As (R-3m, no. 166)
functional: r2SCAN+D3(BJ)
calculated density: 4.287 g/cm3
mean nearest-neighbor separation: 2.438 Å
unit-cell edge length a: 8.466 Å
lattice constant c: 11.22 Å
average of the 3 shortest interatomic distances from the As site: 2.438 Å
experiment: As (grey, R-3m): density = 5.73 g/cm³ (293 K)

SnZn4O5 (Immm)
functional: r2SCAN
calculated density: 6.891 g/cm3
mean nearest-neighbor separation: 2.097 Å
unit-cell edge length a: 3.054 Å
cell parameter along the b axis: 4.512 Å
lattice constant c: 16.10 Å
average of the 6 shortest interatomic distances from the Sn site: 2.418 Å

CsCl-type SrSe
functional: HSE06
calculated density: 5.039 g/cm3
mean nearest-neighbor separation: 3.292 Å
unit-cell edge length a: 3.801 Å
average of the 8 shortest interatomic distances from the Sr site: 3.292 Å
experiment: SrSe (Fm-3m): density = 4.54 g/cm³

Sr2TiBiSe6 (R-3, no. 148)
functional: r2SCAN
calculated density: 5.310 g/cm3
mean nearest-neighbor separation: 2.694 Å
unit-cell edge length a: 7.578 Å
lattice constant c: 17.09 Å
average of the 2 shortest interatomic distances from the Se site: 2.720 Å

Pt3CuSn6 (R-3m, no. 166)
functional: r2SCAN
calculated density: 10.50 g/cm3
mean nearest-neighbor separation: 2.707 Å
unit-cell edge length a: 4.413 Å
lattice constant c: 38.27 Å
average distance from the Sn site to its first coordination shell: 3.002 Å

Bi4Sn3O12 (I4/mmm, no. 139)
functional: r2SCAN+D3(BJ)
calculated density: 8.880 g/cm3
mean nearest-neighbor separation: 2.113 Å
unit-cell edge length a: 3.927 Å
lattice constant c: 33.57 Å
average distance from the Sn site to its first coordination shell: 2.008 Å

TbYIn2Al4 (P4/mmm, no. 123)
functional: PBEsol
calculated density: 5.969 g/cm3
mean nearest-neighbor separation: 3.050 Å
unit-cell edge length a: 4.362 Å
lattice constant c: 8.558 Å
average of the 12 shortest interatomic distances from the Tb site: 3.058 Å

BaCuZn2 (R-3m, no. 166)
functional: r2SCAN
calculated density: 5.862 g/cm3
mean nearest-neighbor separation: 2.720 Å
unit-cell edge length a: 4.317 Å
lattice constant c: 17.46 Å
d_min(Cu–any atom): 2.524 Å

FeIr4Mg3 (P4/mmm)
functional: r2SCAN
calculated density: 13.02 g/cm3
mean nearest-neighbor separation: 2.632 Å
unit-cell edge length a: 4.319 Å
lattice constant c: 6.136 Å
average of the 8 shortest interatomic distances from the Mg site: 2.661 Å

Cs2UO4 (I4/mmm, no. 139)
functional: r2SCAN
calculated density: 6.495 g/cm3
mean nearest-neighbor separation: 2.350 Å
unit-cell edge length a: 4.403 Å
lattice constant c: 14.98 Å
average of the 9 shortest interatomic distances from the Cs site: 3.180 Å
experiment: density = 6.59 g/cm³ (ceramic, 298 K, theoretical density from X-ray lattice parameters, spark plasma sintered sample, powder XRD), a = 4.38, c = 14.79 Å (K2MgF4 type)

PbZnSSe (R3m, no. 160)
functional: HSE06
calculated density: 5.646 g/cm3
mean nearest-neighbor separation: 2.558 Å
unit-cell edge length a: 3.997 Å
lattice constant c: 73.38 Å
average of the 4 shortest interatomic distances from the Pb site: 2.935 Å

SrGaTaS5 (C2/c, no. 15)
functional: r2SCAN
calculated density: 4.415 g/cm3
mean nearest-neighbor separation: 2.384 Å
unit-cell edge length a: 8.258 Å
cell parameter along the b axis: 10.93 Å
lattice constant c: 9.056 Å
conventional unit-cell parameter β: 113.4 degrees

CdPbSSe (R3m, no. 160)
functional: HSE06
calculated density: 5.617 g/cm3
mean nearest-neighbor separation: 2.700 Å
unit-cell edge length a: 4.293 Å
lattice constant c: 47.86 Å
average of the 4 shortest interatomic distances from the Pb site: 2.898 Å

Ba2P2O5 (P4/mmm, no. 123)
functional: r2SCAN
calculated density: 5.558 g/cm3
mean nearest-neighbor separation: 2.105 Å
unit-cell edge length a: 4.052 Å
lattice constant c: 7.580 Å
average of the 5 shortest interatomic distances from the P site: 1.974 Å

Rb2CuPo2 (Ibam, no. 72)
functional: r2SCAN
calculated density: 5.369 g/cm3
mean nearest-neighbor separation: 3.087 Å
unit-cell edge length a: 7.617 Å
cell parameter along the b axis: 14.90 Å
lattice constant c: 7.111 Å
average of the 4 shortest interatomic distances from the Cu site: 2.713 Å

Re4S2Se5Te (P3m1, no. 156)
functional: rev-vdW-DF2
calculated density: 9.228 g/cm3
mean nearest-neighbor separation: 2.518 Å
unit-cell edge length a: 3.284 Å
lattice constant c: 25.65 Å
average of the 6 shortest interatomic distances from the Re site: 2.530 Å

LuF3 (Pm-3m, no. 221), +2.4% uniaxial strain along [001]
functional: PBEsol
calculated density: 4.855 g/cm3
mean nearest-neighbor separation: 2.144 Å
d_min(F–first shell): 2.131 Å
distance from fluorine to the furthest atom in its first coordination sphere: 2.184 Å
mean transverse strain ε_trans: -0.108 %
experiment: unstrained LuF3 (Pnma): density = 8.44 g/cm³

Pt3Fe4 (R3, no. 146)
functional: r2SCAN
calculated density: 13.96 g/cm3
mean nearest-neighbor separation: 2.578 Å
unit-cell edge length a: 7.048 Å
lattice constant c: 6.706 Å
average of the 12 shortest interatomic distances from the Fe site: 2.687 Å

BaRhBiO6 (P-31c)
functional: r2SCAN
calculated density: 6.193 g/cm3
mean nearest-neighbor separation: 2.057 Å
unit-cell edge length a: 5.439 Å
lattice constant c: 11.41 Å

HfZrNbSe6 (R3, no. 146)
functional: r2SCAN+D3(BJ)
calculated density: 6.440 g/cm3
mean nearest-neighbor separation: 2.628 Å
unit-cell edge length a: 6.346 Å
lattice constant c: 18.55 Å
average of the 6 shortest interatomic distances from the Nb site: 2.618 Å

CoPt5Zn4 (P4/mmm)
functional: PBEsol
calculated density: 15.60 g/cm3
mean nearest-neighbor separation: 2.642 Å
unit-cell edge length a: 2.795 Å
lattice constant c: 17.65 Å
average of the 12 shortest interatomic distances from the Co site: 2.670 Å

Ba2SH2 (I4/mmm, no. 139)
functional: r2SCAN
calculated density: 4.487 g/cm3
mean nearest-neighbor separation: 2.775 Å
unit-cell edge length a: 4.080 Å
lattice constant c: 13.72 Å
average of the 4 shortest interatomic distances from the Ba site: 2.620 Å

PtAu4In (P-6m2, no. 187)
functional: PBEsol
calculated density: 17.43 g/cm3
mean nearest-neighbor separation: 2.707 Å
unit-cell edge length a: 4.649 Å
lattice constant c: 5.587 Å
average distance from the Au site to its first coordination shell: 2.948 Å

Au3Pd7 (C2/m, no. 12)
functional: r2SCAN
calculated density: 14.15 g/cm3
mean nearest-neighbor separation: 2.791 Å
unit-cell edge length a: 14.38 Å
cell parameter along the b axis: 3.958 Å
lattice constant c: 5.613 Å
conventional unit-cell parameter β: 101.1 degrees